First-principles data

DFT (r2SCAN) run on LiNbO3-type ZnTiO3, uniaxial strain ε = -1.5% along [0001] finished: theoretical smallest direct gap = 3.336 eV [experiment: unstrained ZnTiO3 (R-3): band gap 3.1 eV]
rSCAN run on InGa3Al4N8 [P3m1] finished: theoretical smallest direct gap = 1.772 eV
r²SCAN+SOC run on AuAsTe4 [C2/m] finished: density of states within about 0.2 eV of the Fermi level = 0.484 states/eV per atom
r²SCAN+SOC run on KRh2P2 [I4/mmm] finished: density of states within about 0.2 eV of the Fermi level = 0.294 states/eV per atom